First-principles data

formula	symmetry	method	remark	energy of mixing from SiSbTe3 and SiSbS3 in the R-3 structure [meV/atom]
triclinic S3 Sb2 Si2 Te3	P1	HSE06+D3(BJ)	doubtful: it includes the strain energy of another functional's geometry	20.54